In$_3$GaAlSb$_5$ (No. 8), uniaxial strain ∥ [100]: +1.5%, transverse dimensions constant by DFT (PBE) -> mean nearest-neighbour distance 2.763 Å, minimum first-shell distance around Ga 2.723 Å, longest Ga–neighbour distance in the first coordination sphere 2.743 Å